First-principles data

Cs2TeI6 (Fm-3m), Te vacancy
functional: r2SCAN+rVV10 with HSE06 band edges
unpaired electrons (charge +2): 0.00
unpaired electrons (charge +1): 1
unpaired electrons (charge 0): 0.00
unpaired electrons (charge -1): 1

PZT 50/50 (Pb$_{2}$ZrTiO$_{6}$) (R3m, no. 160), F replacing O (FO), Wyckoff site 9b, x = 0.17, y = 0.83, z = 0.29
functional: r2SCAN with HSE06 band edges
remark: further charges may be stable
unpaired electrons (charge +1): 0.00
unpaired electrons (charge 0): 1

BeP2 (C2/c), S on P's site, site 8f at 0.17 0.06 0.92
functional: r2SCAN with HSE06 band edges
unpaired electrons (charge +1): 0.00
unpaired electrons (charge 0): 1

Cd3BeS4 (P-43m), N on S's site
functional: r2SCAN with HSE06 band edges
remark: further charges may be stable
unpaired electrons (charge +3): 2
unpaired electrons (charge +2): 1
unpaired electrons (charge 0): 1
unpaired electrons (charge -1): 0.00

α-gallium germanium telluride, Ga vacancy (VGa)
functional: r2SCAN+rVV10 with HSE06 band edges
remark: further charges may be stable
unpaired electrons (charge -1): 0.00
unpaired electrons (charge -2): 1
unpaired electrons (charge -3): 0.00

β-Ga2O3 (C2/m), interstitial Co
functional: r2SCAN with HSE06 band edges
remark: further charges may be stable
unpaired electrons (charge +4): 1
unpaired electrons (charge +3): 4
unpaired electrons (charge +2): 3
unpaired electrons (charge +1): 2
unpaired electrons (charge 0): 1

ottemannite tin sesquisulfide, Br replacing S (BrS), Wyckoff site 4c, atomic coordinates 0.28, 0.25, 0.71
functional: r2SCAN+rVV10 with HSE06 band edges
unpaired electrons (charge +1): 0.00
unpaired electrons (charge 0): 1
unpaired electrons (charge -1): 0.00

lithium orthoantimonate (Li$_{3}$SbO$_{4}$) (P2/c, no. 13), W replacing Sb (WSb)
functional: r2SCAN with HSE06 band edges
unpaired electrons (charge +1): 0.00
unpaired electrons (charge 0): 1
unpaired electrons (charge -1): 0.00

ZrCa$_{3}$Si$_{2}$O$_{9}$ (P2$_{1}$/c, no. 14), Nb replacing Zr (NbZr)
functional: r2SCAN with HSE06 band edges
unpaired electrons (charge +1): 0.00
unpaired electrons (charge 0): 1
unpaired electrons (charge -1): 2
unpaired electrons (charge -2): 3

BaHfB$_{2}$O$_{6}$ (R-3c, no. 167), Hf on the Ba site (HfBa)
functional: r2SCAN with HSE06 band edges
unpaired electrons (charge -4): 0.00

InLaSrO$_{4}$ (Pca2$_{1}$, no. 29), In vacancy (VIn)
functional: r2SCAN with HSE06 band edges
remark: further charges may be stable
unpaired electrons (charge +1): 0.00
unpaired electrons (charge -2): 1
unpaired electrons (charge -3): 0.00

Ga2SbSe4 (P4/nnc), interstitial H
functional: r2SCAN+rVV10 with HSE06 band edges
unpaired electrons (charge +1): 0.00
unpaired electrons (charge 0): 1
unpaired electrons (charge -1): 0.00

Cd$_{2}$Cu$_{2}$Ba$_{2}$S$_{5}$ (C2/m, no. 12), S vacancy (VS), Wyck. 2a, frac. coords. 0 0 0
functional: r2SCAN with HSE06 band edges
remark: further charges may be stable
unpaired electrons (charge +2): 0.00
unpaired electrons (charge 0): 0.00
unpaired electrons (charge -1): 1

Bi$_{2}$SrO$_{4}$ (C2/m, no. 12), O self-interstitial (O$_\text{i}$)
functional: r2SCAN+rVV10 with HSE06 band edges
unpaired electrons (charge +2): 0.00
unpaired electrons (charge 0): 0.00
unpaired electrons (charge -1): 1
unpaired electrons (charge -2): 0.00

monoclinic zirconium dioxide, Co replacing Zr (CoZr)
functional: r2SCAN with HSE06 band edges
unpaired electrons (charge -3): 2

Cd$_{2}$K$_{3}$SbO$_{6}$ (C2/m, no. 12), K vacancy (VK), 4g site at (0, 0.32, 0)
functional: r2SCAN with HSE06 band edges
remark: further charges may be stable
unpaired electrons (charge 0): 1
unpaired electrons (charge -1): 0.00

matlockite-type neodymium oxychloride, Se replacing Cl (SeCl)
functional: r2SCAN with HSE06 band edges
unpaired electrons (charge +3): 0.00
unpaired electrons (charge +1): 0.00
unpaired electrons (charge 0): 1
unpaired electrons (charge -1): 0.00

Al$_{3}$Sr$_{3}$Ge$_{2}$SbO$_{14}$ (P321, no. 150), Si replacing Al (SiAl)
functional: r2SCAN with HSE06 band edges
unpaired electrons (charge +1): 0.00
unpaired electrons (charge 0): 1
unpaired electrons (charge -1): 0.00

VTl$_{3}$Se$_{4}$ (I-43m, no. 217), F replacing Se (F$_\text{Se}$)
functional: r2SCAN+rVV10 with HSE06 band edges
unpaired electrons (charge +1): 0.00
unpaired electrons (charge 0): 1
unpaired electrons (charge -1): 2

strontium gallate (SrGa$_{2}$O$_{4}$) (P2$_{1}$/c, no. 14), Sr self-interstitial (Sr$_\text{i}$)
functional: r2SCAN with HSE06 band edges
remark: further charges may be stable
unpaired electrons (charge +2): 0.00
unpaired electrons (charge +1): 1

W2SeS3 (Pm), Se on W's site, site 1a at 0 0 0
functional: r2SCAN+rVV10 with HSE06 band edges
unpaired electrons (charge 0): 0.00
unpaired electrons (charge -1): 1
unpaired electrons (charge -2): 0.00

lithium hafnate (Li$_{2}$HfO$_{3}$) (C2/c, no. 15), Al replacing Hf (AlHf)
functional: r2SCAN with HSE06 band edges
remark: further charges may be stable
unpaired electrons (charge 0): 1
unpaired electrons (charge -1): 0.00

ScGa3N4 (Cm), Ga on Sc's site
functional: r2SCAN with HSE06 band edges
remark: Its formation energy is below zero at every Fermi level, so either the crystal takes up this defect in bulk, or a competing phase that would limit it isn't listed
unpaired electrons (charge +1): 1
unpaired electrons (charge 0): 0.00

ordered InAs$_{0.5}$P$_{0.5}$ (I-42d, no. 122), P on the In site (PIn)
functional: r2SCAN+rVV10 with HSE06 band edges
unpaired electrons (charge +2): 0.00
unpaired electrons (charge +1): 1
unpaired electrons (charge 0): 0.00

ZnInGaO4 (R3m), Co on Zn's site
functional: r2SCAN with HSE06 band edges
unpaired electrons (charge +2): 5
unpaired electrons (charge +1): 4
unpaired electrons (charge 0): 3

calcium-ferrite-type Co$_{2}$CaO$_{4}$, C replacing O (CO), Wyckoff site 4c, atomic coordinates 0.3, 0.25, 0.85
functional: r2SCAN with HSE06 band edges
remark: further charges may be stable
unpaired electrons (charge 0): 0.00
unpaired electrons (charge -1): 1

β-Li3TaO4 (C2/c), W on Ta's site
functional: r2SCAN with HSE06 band edges
unpaired electrons (charge +1): 0.00
unpaired electrons (charge 0): 1
unpaired electrons (charge -1): 0.00
unpaired electrons (charge -2): 1
unpaired electrons (charge -3): 0.00

Bi$_{3}$Ca$_{5}$F (I4/mcm, no. 140), Bi vacancy (VBi), 8h site at (0.34, 0.84, 0)
functional: r2SCAN+rVV10 with HSE06 band edges
remark: further charges may be stable
unpaired electrons (charge +2): 1
unpaired electrons (charge +1): 0.00

InCuGeSe$_{4}$ (I-4, no. 82), In vacancy (VIn)
functional: r2SCAN+rVV10 with HSE06 band edges
remark: further charges may be stable
unpaired electrons (charge -1): 0.00
unpaired electrons (charge -2): 1
unpaired electrons (charge -3): 0.00

TiBa$_{4}$Sb$_{4}$ (P4$_{2}$/nmc, no. 137), Ti self-interstitial (Ti$_\text{i}$)
functional: r2SCAN+rVV10 with HSE06 band edges
unpaired electrons (charge +3): 1
unpaired electrons (charge +2): 2
unpaired electrons (charge +1): 1

Sr$_{7}$HfB$_{6}$O$_{18}$ (R-3, no. 148), Li replacing Sr (LiSr), 18f (0.04, 0.46, 0.32)
functional: r2SCAN with HSE06 band edges
remark: further charges may be stable
unpaired electrons (charge 0): 1
unpaired electrons (charge -1): 0.00

wurtzite ZnO (P63mc), interstitial Mn
functional: r2SCAN with HSE06 band edges
remark: further charges may be stable
unpaired electrons (charge +4): 3
unpaired electrons (charge +3): 4
unpaired electrons (charge +2): 5